Calculated properties

mTASK predicts that the (110) surface of Mg3Sc4Cu in P4/mmm (11.5 Å film) has a vacuum work function of 3.1 eV.

r²SCAN+D3(BJ)-ATM+SOC predicts that the (1 0 0) tetragonal Th₂Pd₂In surface in P4/mbm (3.9 Å slab) has a vacuum work function of 3.3 eV.

r2SCAN meta-GGA predicts that the (1 0 0) tetragonal CaPd₂PAs surface in I4mm (6.3 Å slab) has a vacuum work function of 4.0 eV.

DFT (PBEsol) predicts that the (1 0 0) monoclinic Ag₅Al₃ surface in C2/m (13.9 Å slab) has a vacuum work function of 4.4 eV.

r2SCAN meta-GGA predicts that a (100)-oriented film of Ni₂AuZn (~8 Å thick, indexed on the ordered crystal's axes, outermost Au replaced by Ag) (remark: doubtful: the cells may be in different spin or electronic states, so their differences needn't come from the stated change) has a vacuum work function of 4.6 eV.

DFT (PBEsol) predicts that the (1 0 1) tetragonal CaLaCo₄As₄ surface in P4/mmm (3.7 Å slab) has a vacuum work function of 4.6 eV.

MGGAC predicts that the (001) surface of MgPd2 in Pnma (12.2 Å film) has a vacuum work function of 4.1 eV.

HISS predicts that the (0 1 0) orthorhombic Mg₂La₃Au₃Sn surface in Amm2 (19.6 Å slab) has a vacuum work function of 3.1 eV.

HSE06 hybrid DFT gives the (112̄0) hexagonal Hf₂CSi surface in P6₃/mmc (8.1 Å slab) a vacuum work function of 3.4 eV.

r2SCAN meta-GGA gives the (1 1 0) tetragonal VPd₂Cu surface in P4/mmm (7.7 Å slab) a vacuum work function of 4.6 eV.

BEEF-vdW gives a (112̄0)-oriented film of Sc₂Ag₂C (≈10-Å-thick layer, indices in the ordered crystal's lattice basis) a vacuum work function of 3.3 eV.

DFT (PBEsol) gives the (10-11) surface of IrPt2Sn4 in R-3m (10.9 Å film) a vacuum work function of 4.3 eV.

DFT (PBEsol) gives a (110)-oriented film of Hf₃Nb₂C₃N₂ (~9 Å thick, indexed on the ordered crystal's axes, outermost C replaced by Ge) a vacuum work function of 4.5 eV.

HSE06 hybrid DFT predicts that the (1 0 0) tetragonal Zr₄PtCu surface in I422 (13.3 Å slab) has a vacuum work function of 3.2 eV.

HSE06 hybrid DFT gives the (112̄0) rhombohedral LaNiSi₂ surface in R3̄m (5.9 Å slab) a vacuum work function of 3.6 eV.

DFT-LDA predicts that a (110)-oriented film of MgNbCo₂ (around 11 angstroms thick, outermost magnesium swapped out for silver) has a vacuum work function of 4.9 eV.

optPBE-vdW gives the (1 1 0) cubic Mg₂NiCu surface in Fm3̄m (8.7 Å slab) a vacuum work function of 4.0 eV.

r²SCAN+rVV10 gives the (1 0 0) monoclinic Pd₅Ag₂ surface in C2/c (12.3 Å slab) a vacuum work function of 4.9 eV.

DFT (PBEsol) predicts that the (101̄0) hexagonal ScAg₃Zn₂ surface in P6₃/mmc (3.9 Å slab) has a vacuum work function of 4.1 eV.

DFT (PBEsol) predicts that the (0 0 1) tetragonal Ta₂Ru surface in I4/mmm (9.7 Å slab) has a vacuum work function of 4.3 eV.

r2SCAN meta-GGA predicts that the (0 0 1) monoclinic Ni₃GeSi₂ surface in P2₁/m (7.9 Å slab) has a vacuum work function of 4.7 eV.

r2SCAN meta-GGA predicts that the (100) surface of Mg2IrSi2 in P4/mbm (6.2 Å film) has a vacuum work function of 3.5 eV.

mBEEF predicts that the (1 0 0) monoclinic Ag₂Te₂Se surface in C2/m (3.5 Å slab) has a vacuum work function of 5.2 eV.

HSE06 hybrid DFT gives the (100) surface of MoCo2Pt in I-4m2 (5.5 Å film) a vacuum work function of 4.5 eV.

SG4 gives the (1 0 0) tetragonal Au₂Zn₂In surface in P4/mbm (11.7 Å slab) a vacuum work function of 4.4 eV.

BEEF-vdW predicts that the (100) surface of Nb8Ni in I4/mmm (4.8 Å film) has a vacuum work function of 3.9 eV.

DFT (PBEsol) predicts that the (101) surface of Nb2Ir2In in P4/mbm (9.6 Å film) has a vacuum work function of 4.1 eV.

r2SCAN meta-GGA predicts that the (1 0 0) tetragonal Fe₇Co surface in I4/mmm (7.9 Å slab) has a vacuum work function of 4.9 eV.

HSE06 hybrid DFT predicts that the (1 0 0) tetragonal TiCoPtGa surface in I4̄m2 (7.7 Å slab) has a vacuum work function of 4.2 eV.

DFT (PBEsol) gives the (1 0 0) tetragonal Ca₆AuAg surface in I4/mmm (13.0 Å slab) a vacuum work function of 2.9 eV.

r2SCAN meta-GGA gives a neutral Nb vacancy defect in a sheet of NbMoSe₄ (cell size N_atoms = 36) a vacuum work function of 5.4 eV.

TASK gives the (100) surface of Nb2Fe in I4/mcm (12.0 Å film) a vacuum work function of 2.5 eV.